Computed values

| crystal | system | method | remark | result |
|---|---|---|---|---|
| interstitial C near the interface of SiO2 on 4H-SiC(1-100) | 1.1 Å into the amorphous SiO2 from interface 1, bonded to 1 C + 1 O at charge +2, bonded to 1 O + 2 Si at charge -2 | HSE06 hybrid DFT | one site in one model; its rebonding leaves an atom further out short of a bond; the defect moves or rebonds away from this site; its depth differs with its charge | shortest bond distance from the C atom, to a neighbouring O, charge state +1 1.123 Å; q_IAO(C), charge state +1 0.23 e |
| bare β-Si3N4(0001) | surface N atom (bonded to 3 Si; 0.4 Å below the adsorbate-free surface's top heavy atom; N-Si 1.72 to 1.87 Å) beside reacted MoF6 (split into F3Mo (on N) and 3 × F (on Si)), coverage 0.67 per nm² | PBEsol ΔSCF on r²SCAN+rVV10 geometries | its lab check passed, but had no case like this; the surface is metastable, as it has a lower form; other products may be lower | EB(N 1s) (adsorbate-free surface E_vac = 0, calibrated to one experimental line) 402.72 eV; N 1s CLS relative to the substrate component -0.09 eV |
| AlN (aluminum nitride) | As substitutional on Al, net spin moment: 0 μB for charge 0, 1 μB for charge -1 | r2SCAN meta-GGA | one charge is never the lowest (negative U); such energies were too low in their lab check | vertical electron photoionization energy of the defect in charge state -1 2.42 eV; vertical emission energy for radiative capture of a hole by the defect in charge state -1 2.49 eV |
| amorphous indium-gallium oxide (1:2 In:Ga) | O atom (bonded to 1 In and 2 Ga; 2.80 Å from the defect) at an O vacancy (charge 0; the missing O was bonded to 3 Ga; nearest metals Ga at 1.6 Å, Ga at 2.0 Å, Ga at 2.1 Å, In at 3.3 Å and Ga at 3.4 Å) | LAK on r²SCAN geometries | such values missed their lab check; a learned potential made the glass; includes a lasting rearrangement of the glass | ¹⁷O C_Q 4.43 MHz |
| orthorhombic Hf0.5Zr0.5O2 MIM structure with W(001) electrodes | W atom (bonded to 8 W at 2.51 to 3.32 Å and 2 Hf at 3.04 to 3.53 Å; 2.0 Å from the defect's centre; in the electrode's outer plane that the polarization points towards) at an O vacancy (2.0 Å into the orthorhombic Hf0.5Zr0.5O2 from the electrode's outer plane that the polarization points towards) in a stack | LAK ΔSCF on r²SCAN geometries | atoms' shifts narrowly missed their lab check; one small model of the interface | ΔBE (W 4f, same atom, with defect minus without) -0.26 eV |
| gaseous CoCp(CO)(CNMe)⁺ | doublet, cation of: carbonyl(cyclopentadienyl)(methyl isocyanide)cobalt | ωB97X-D3(BJ) | - | spin population (Hirshfeld) of coordinated CO 0.01; Hirshfeld spin population on the methyl isocyanide ligand 0.01 |
| ZnO(10-10) (wurtzite, clean surface) | Cl atom (in Cl2Ti; bonded to Ti, and to Zn of the surface) of the adsorbed product of the step TiCl3* → TiCl2* + Cl* (earlier: TiCl4 dissociates at its bond to Cl), adsorbed at an areal density of 0.75/nm² | r²SCAN+rVV10 | the product may have lower forms | chlorine–titanium bond length 2.48 Å; interatomic distance of the Cl-Zn bond (adsorbate to substrate) 2.34 Å; height h above the top non-H atom of the adsorbate-free slab 1.8 Å |
| bare Co(0001) | ordered monolayer of the thiol C12H26S (R-SH → RS* + ½ H2, R = dodecyl), 5.44 molecules per nm², 2 per cell | r²SCAN+rVV10 on rev-vdW-DF2 geometries | this kind of calculation missed its lab check; such changes were mostly too negative | ΔWF upon coating -1.80 eV |